Computed values

crystal  space group  system  method  remark  workfunction [eV]
AuInSb  P3m1  (11-20) surface, 8.1 Å film  HSEsol  doubtful  4.57